Calculated properties

At the rev-vdW-DF2 level, Hf2ZrSe4Te2 [#8] shows a calculated band gap of 0.0 eV.